Calculated properties

PBE+D3(BJ) run on RbLuSe2 (space group R-3m), (11-20) surface, 6.2 Å film finished: calculated band gap = 1.51 eV
PET-MAD-S 1.6 (machine-learned potential) run on orthorhombic Ta₂VC₃ (space group No. 71) (remark: without LO-TO splitting) finished: ω_max(Γ) = 644 1/cm
PBE+D3 run on hexagonal BaSrH₃NO₆ (space group No. 174) (remark: doubtful: the cell and its end members may not have kept one structure) finished: mixing energy relative to Ba₂H₃NO₆ and Sr₂H₃NO₆ in the P-62m structure = 3.275 meV atom⁻¹
DFT (PBEsol) run on rhombohedral ordered YSc₀.₅In₀.₅N₂ (space group No. 166), (11-20) surface plane, 5.0 Å thin film finished: ionisation energy = 3.01 eV
GFN1-xTB (tight binding) run on GeSi7 (space group R3), neutral Ge vacancy, 32-atom cell finished: DOS within ~0.4 eV of EF = 0.288 states/eV per atom
DFT (PBE) run on Ga2AlAs3 (space group Imm2), neutral Ga vacancy, 30-atom cell finished: calculated widest gap in the density of states around EF = 0.666 eV, calculated energy separation between the highest filled and lowest empty states = 0.000 eV
DFT-LDA run on orthorhombic TiGeO₄ (space group No. 65), point defect N_O (next to 2 Ge and 1 Ti), 25% N doping finished: calculated energy separation between the highest filled and lowest empty states = 0.000 eV
SevenNet-0 (machine-learned potential) run on Si3GeO8 (space group P3m1) finished: cell volume per atom = 18.2 Å³ per atom
r2SCAN meta-GGA run on cubic K₄Mg₃NiF₁₂ (space group No. 229) finished: cell volume per atom = 12.6 Å³ per atom
MACE-MPA-0 (machine-learned potential) run on Mo4SSe3Te4 (space group Pm), neutral Se vacancy (site 1 of 3), 24-atom cell, from the pure elements (remark: doubtful: it includes the strain energy of another functional's geometry) finished: ΔEf = 2.71 eV
r2SCAN meta-GGA run on CsCl-type SmCd finished: DOS within ~0.2 eV of EF = 3.569 states/eV per atom, average electron speed at the Fermi level = 1.000 10⁵ m/s, spin polarization near EF = 84.69 %, maximum site-projected spin moment = 5.401 μB
rSCAN run on hexagonal Al₂CO (aluminium monoxycarbide) (space group No. 187) finished: calculated min. direct gap = 2.526 eV
DFT (PBE) run on orthorhombic CoNiGeSi (space group No. 31), (010) surface plane, 5.3 Å thin film finished: DOS within ~0.2 eV of EF = 1.081 states/eV per atom
DFT (PBEsol) run on Bi2Se3, Sb substituting for Se (3-fold site) in a sheet, 8.33% Sb (remark: doubtful: the moment doesn't fit the electron count, so bands are partly filled on this k-mesh) finished: calculated widest gap in the density of states around EF = 0.546 eV, calculated energy separation between the highest filled and lowest empty states = 0.000 eV
DFT (PBEsol) run on monoclinic yttrium(III) oxide finished: smallest interatomic separation = 2.174 Å
PET-OMat-S (machine-learned potential) run on MgScB4 (space group Immm) finished: vt (polycrystal) = 7.227 km/s, Debye characteristic temperature from elastic data = 1100 K